Computed values

Calculations on Mn₄Al₃GaGe₄ (I4mm, No. 107) with HSE06 (remark: doubtful) yield an energy of mixing ΔE_mix (reference states: MnGaGe and MnAlGe, both in space group P4/nmm) of 3.199 meV/atom.